According to PBEsol on HSE06 geometries, Al at the B position neighboring C at the B position in hexagonal BN (at the measured lattice, charge 0, spin 1/2, about C1 symmetry, nucleus: B with 3 N at 1.41 to 1.49 Å, 2.58 Å from the atom with the most spin) has an isotropic ¹¹B hyperfine coupling constant of 2.70 MHz, an axial part b of the boron-11 hyperfine tensor (where A∥ = a + 2b) of 2.96 MHz, an e²qQ/h for ¹¹B of 3.07 MHz and a N↑ − N↓ in the atom's Voronoi cell of 0.046 electrons.